When an O atom (bonded to 3 Ga; 2.79 Å from the defect) at an O vacancy holding one H (charge -1; as H on metal; the missing O was bonded to 1 In and 2 Ga; nearest metals Ga at 1.4 Å, Ga at 1.6 Å, In at 2.4 Å, Ga at 2.8 Å and Ga at 3.4 Å) in amorphous indium gallium oxide with an atomic In:Ga ratio of 1:5 is calculated with LAK on r²SCAN geometries (remark: such values missed their lab check; a learned potential made the glass; metals trap two of the electrons, and in HSE06 such forms are almost never as stable as charge +1), the ¹⁷O QCC (C_Q) is 5.34 MHz.

We ran r²SCAN on an O atom (bonded to 3 In; 3.99 Å from the defect) at interstitial H (charge -1; as a hydroxyl; nearest metals In at 2.4 Å, Ga at 2.5 Å, In at 2.5 Å, In at 2.6 Å and Zn at 2.7 Å) in a-InGaZnO (In:Ga:Zn = 4:1:1) (remark: such values missed their lab check; a learned potential made the glass; it may ionize in a larger cell; metals trap two of the electrons, and in HSE06 such forms are almost never as stable as charge +1; includes a lasting rearrangement of the glass) and found that its ¹⁷O QCC (C_Q) is 3.43 MHz and its quadrupole asymmetry parameter η is 0.51.

We ran LAK on r²SCAN geometries on an O atom (bonded to 3 Ga at 1.82 to 2.31 Å) in amorphous indium gallium oxide with an atomic In:Ga ratio of 1:2 (defect-free, melt-quenched sample 3) (remark: such values missed their lab check; a learned potential made the glass) and found that its ¹⁷O QCC (C_Q) is 4.81 MHz.

We ran r²SCAN on an O atom (bonded to 2 In and 2 Zn; 2.45 Å from the defect) at an O vacancy with one H 4.1 Å away (charge -1; as H on metal; the missing O was bonded to 1 In and 3 Zn; the metals nearest to the vacant site are In at 1.4 Å, Zn at 1.8 Å, Zn at 2.1 Å, Zn at 2.7 Å and Zn at 3.3 Å) in amorphous indium zinc oxide with an atomic In:Zn ratio of 1:3 (remark: such values missed their lab check; a learned potential made the glass; it may ionize in a larger cell; metals trap two of the electrons, and in HSE06 such forms are almost never as stable as charge +1; the sign means little, as η is near 1) and found that its ¹⁷O QCC (C_Q) is 1.58 MHz and its quadrupole asymmetry parameter η is 1.